1. Ag1 C2 Na1 [#123], (110) surface, 7.9 Å film: PBEsol+D3 ionisation energy 5.5 eV
2. Al2 Ge2 O7 [#15], (001) surface, 13.7 Å film: DFT (r2SCAN) ionisation energy 8.2 eV
3. ullmannite-type IrSbS, (001) surface, 15.1 Å film: DFT (PBEsol) ionisation energy 5.0 eV
4. Ga4 In1 P5 [#160], (11-20) surface, 3.9 Å film: DFT (PBEsol) ionisation energy 5.6 eV
5. MgPb2Se3 [P-3m1], (10-10) surface, 3.6 Å film: hybrid DFT (HSE06) ionisation energy 5.1 eV
6. As1 Ba1 H1 Mg1 [#156], (11-20) surface, 9.0 Å film: TASK ionisation energy 4.1 eV
7. SnZnSeTe, neutral Zn vacancy in a sheet, 36-atom cell: HISS (remark: doubtful) ionisation energy 6.5 eV
8. Ba2 Ca1 O6 Te1, (110) film, about 12 Å thick, with Se for the outermost O: DFT (r2SCAN) ionisation energy 4.9 eV